Simulation summary

- TlCl2 (I41/a): r²SCAN+rVV10 shear modulus 5 GPa, Young's modulus 14 GPa
- Hf6RuSb2 (P-62m, #189): DFT-r2SCAN shear modulus 66 GPa, Young's modulus 171 GPa
- nickel selenite (Pnma, #62): r²SCAN+U shear modulus 65 GPa, Young's modulus 165 GPa
- CeThN2 (R-3m, #166): r²SCAN+rVV10 shear modulus 87 GPa, Young's modulus 217 GPa
- Au3Bi5Sb (P31m): DFT-r2SCAN shear modulus 12 GPa, Young's modulus 33 GPa
- Cu2Ni3Se8 (R-3m, #166): r²SCAN+rVV10 shear modulus 11 GPa, Young's modulus 32 GPa
- Zr (Fm-3m): DFT-r2SCAN shear modulus 33 GPa, Young's modulus 89 GPa; vs expt.: Zr (hcp, P63/mmc): shear modulus = 33.3 GPa (polycrystal, 298 K, annealed), Young's modulus = 94.5 GPa (average)
- W2As3 (C2/m, #12): DFT-r2SCAN shear modulus 86 GPa, Young's modulus 215 GPa
- Ti5VC3 (C2/m, #12): DFT-r2SCAN shear modulus 66 GPa, Young's modulus 172 GPa
- IrPTe (Pbca, #61): DFT-r2SCAN shear modulus 101 GPa, Young's modulus 250 GPa
- Y2Hf2N3 (C2/m, #12): r²SCAN+rVV10 shear modulus 116 GPa, Young's modulus 282 GPa
- CrFeSb4 (P2/m): DFT-r2SCAN shear modulus 48 GPa, Young's modulus 114 GPa